First-principles data

DFT-r2SCAN predicts that a Ga atom (neighbours O at 1.94, 1.95, 1.95 and 1.98 Å; H at 1.66 Å; nearest metal In at 2.96 Å; 1.66 Å from the defect) at an O vacancy holding two H (charge 0; as two H on metals; the missing O was bonded to 2 In and 2 Ga; nearest metals Ga at 2.1 Å, In at 2.1 Å, Ga at 2.2 Å, In at 2.5 Å and Ga at 3.3 Å) in amorphous In-Ga-O with In:Ga = 3:1 (remark: such values missed their lab check; a learned potential made the glass) has a nuclear quadrupole coupling constant C_Q of ⁷¹Ga of 22.3 MHz and an EFG tensor asymmetry of 0.33.
HSE06 on r2SCAN geometries predicts that a Ga atom (bonded to 4 O; 3.89 Å from the defect) at an O vacancy (charge +2; the missing O was bonded to 3 Ga; nearest metals Ga at 2.3 Å, Ga at 2.4 Å, Ga at 2.7 Å, Ga at 3.0 Å and Ga at 3.3 Å) in Ga2O3 with an amorphous structure (remark: such values missed their lab check; a learned potential made the glass) has a nuclear quadrupole coupling constant C_Q of ⁷¹Ga of 11.2 MHz.